| Crystal | Space group | Case | Functional | d_min(Zn-Ag) [Å] | Displacement of Zn from the ideal lattice site [Å] |
|---|---|---|---|---|---|
| cubic Ag (silver) | Fm3̄m, cubic | In-Zn pair (In on Ag's site and Zn on Ag's site), 3.01 Å pair in a 108-site cell, parent sites 2.90 Å apart, 4 host atoms common to both first shells | DFT-r2SCAN | 2.79 | 0.10 |